Computed values

(111)-oriented Si slab with one Si-H bond per top atom, to which 5.2 HF per nm² is then added, recoil ejection of H from the surface, momentum imparted along the outward normal to H lying 1.44 Å below the uppermost atom and held to the surface by 1 H-Si bond, 1.15 nm² surface cell at 0 K by HSE06 on r2SCAN geometries (remark: the same calculation in r2SCAN missed its lab check on differences between elements' cohesive energies) => frozen-atom removal energy (to take neutral H far away with every atom frozen) 3.70 eV
Ge(100)-(2×1) with one SH and one H on each dimer, all SH on the same side of the dimer row, recoil ejection of H from the surface, momentum imparted along the outward normal to H lying 0.89 Å below the uppermost atom and held to the surface by 1 H-Ge bond, 1.28 nm² surface cell at 0 K by RPBE on r2SCAN geometries (remark: the same calculation in r2SCAN missed its lab check on differences between elements' cohesive energies) => frozen-atom removal energy (to take neutral H far away with every atom frozen) 2.94 eV
α-cristobalite SiO2(101) with 4.9 single silanols per nm², then modified (added HF: 4.9 per nm²), recoil ejection of F from the surface, kick along the outward normal to the F atom, which has no covalent bonds to the surface and lies 1.97 Å below the highest atom, 1.63 nm² cell at 0 K by r2SCAN+rVV10 on r2SCAN geometries (remark: not checked against measurements; it's an ion on the surface but leaves neutral, so this includes moving an electron) => frozen-atom removal energy (to take neutral F far away with every atom frozen) 6.99 eV
pristine Al(110) after an uptake of 4.4 O atoms nm⁻², recoil ejection of AlO from the surface, outward kick normal to the surface on all of AlO including shared ligands, 1 Al-Al, 3 Al-O, 1 O-Al bonds to the surface, Al 0.94 Å below the highest atom, A = 0.90 nm², T = 0 K by RPBE on r2SCAN geometries (remark: the same calculation in r2SCAN missed its lab check on differences between elements' cohesive energies) => frozen-atom removal energy (to take neutral AlO far away with every atom frozen) 8.58 eV
reconstructed clean monoclinic HfO2(001) in which each replaced O then gave way to 2 F, at 0.9 per nm², recoil ejection of HfF from the surface, outward normal recoil on the HfF moiety as a whole, bridging ligands shared with neighbours included, surface coordination 5 Hf-O/1 F-Hf, Hf 1.20 Å down from the highest atom, 1.06 nm² surface cell, 0 K by HSE06 on r2SCAN geometries (remark: not checked against measurements) => frozen-atom removal energy (to take neutral HfF far away with every atom frozen) 22.27 eV
initially bare β-Si3N4(10-10), then modified (added HF: 0.8 per nm²), recoil ejection of H from the surface, momentum imparted along the outward normal to H lying 1.33 Å below the uppermost atom and held to the surface by 1 H-N bond, 1.32 nm² surface cell at 0 K by r2SCAN+rVV10 on r2SCAN geometries (remark: not checked against measurements) => frozen-atom removal energy (to take neutral H far away with every atom frozen) 4.26 eV
HF-modified (1.8 nm⁻²) reconstructed a-Al2O3 surface with OH, recoil ejection of AlF2 from the surface, 1.11 nm² cell, 0 K, initial velocity along the outward normal given to the whole AlF2 unit, which is anchored by 2 Al-O bonds and whose Al sits 1.68 Å below the top atom by r²SCAN (remark: not checked against measurements; a learned potential made the glass) => frozen-atom removal energy (to take neutral AlF2 far away with every atom frozen) 8.37 eV
monolayer of MoS2, then modified (S replaced by 2 O: 5.7 per nm²), recoil ejection of SO3 from the surface, kick along the outward normal to the group SO3 as a whole with ligands that it shared with its neighbours, which has 1 S-O and 1 O-Mo bonds to the surface and whose S lies 0.71 Å below the highest atom, 1.40 nm² cell at 0 K by HSE06 on r2SCAN geometries (remark: not checked against measurements) => frozen-atom removal energy (to take neutral SO3 far away with every atom frozen) 3.36 eV
pristine Mo(100) after an uptake of 10.1 N atoms nm⁻², recoil ejection of N from the surface, 0.79 nm² slab at 0 K, outermost N launched along the outward normal, 5 bonds to substrate Mo by r2SCAN+rVV10 on r2SCAN geometries (remark: the same calculation in r2SCAN missed its lab check on differences between elements' cohesive energies) => frozen-atom removal energy (to take neutral N far away with every atom frozen) 7.49 eV
bare anatase TiO2(101), recoil ejection of O from the surface, 1.16 nm² slab at 0 K, outermost O launched along the outward normal, 2 bonds to substrate Ti by HSE06 on r2SCAN geometries (remark: not checked against measurements) => frozen-atom removal energy (to take neutral O far away with every atom frozen) 8.02 eV
pristine Ru(10-10) after an uptake of 1.1 O atoms nm⁻², recoil ejection of O from the surface, 0.92 nm² slab at 0 K, outermost O launched along the outward normal, 3 bonds to substrate Ru by RPBE on r2SCAN geometries (remark: the same calculation in r2SCAN missed its lab check on differences between elements' cohesive energies) => frozen-atom removal energy (to take neutral O far away with every atom frozen) 5.33 eV
(110) face of In0.5Ga0.5As with no adsorbed species, recoil ejection of Ga from the surface, 25° off-normal (outward) kick at a random open azimuth on the Ga atom 0.84 Å under the highest atom, 3-fold Ga-As bonded to the surface, 1.46 nm² surface cell at 0 K by r²SCAN (remark: not checked against measurements) => frozen-atom removal energy (to take neutral Ga far away with every atom frozen) 5.85 eV